| Formula | Space group | Functional | ΔEf [eV/atom] |
|---|---|---|---|
| NbSnO4 | P2/c | PBEsol | -2.21 |